compound, symmetry, system, functional, result
NbPtSi2, "Pmmm, no. 47", -, PBEsol, density 9.955 g/cm3; mean nearest-neighbour distance 2.651 angstrom; unit-cell edge length a 3.238 angstrom; b 4.199 angstrom; cell length c 4.223 angstrom; average of the 12 shortest interatomic distances from the Nb site 2.763 angstrom
HgZnSSe, "P3m1, no. 156", -3% biaxial strain parallel to (0001), Stillinger-Weber (force field), V/N 23.0 Å3/atom